Formula; System; Functional; Remark; Result
gaseous CH2CCHCHCHCCH; 10 Pa in 100 Pa of N2; unimolecular rate theory on ωB97M(2)//PBE0-D3(BJ); "the same calculation in ωB97M-V missed its lab check on main-group rates; faster routes may be missing"; "log10 of an upper bound on the total one-step unimolecular decomposition rate in s⁻¹ (100 °C) -31.2; log10 of an upper bound on the total one-step unimolecular decomposition rate in s⁻¹ (200 °C) -21.0; log10 of an upper bound on the total one-step unimolecular decomposition rate in s⁻¹ (300 °C) -14.4; log10 of an upper bound on the total one-step unimolecular decomposition rate in s⁻¹ (400 °C) -9.7; temperature at which an upper bound on the total one-step unimolecular decomposition rate reaches 0.01 s⁻¹ 670 °C"
gaseous cyclo[C(CH2CH3)(SiCl3)CHCHCHCH]; 10 Pa in 100 Pa of N2; unimolecular rate theory on PBE0-D3(BJ); "the same calculation in ωB97M-V missed its lab check on main-group rates; faster routes may be missing"; log10 of an upper bound on the total one-step unimolecular decomposition rate in s⁻¹ (400 °C) -0.9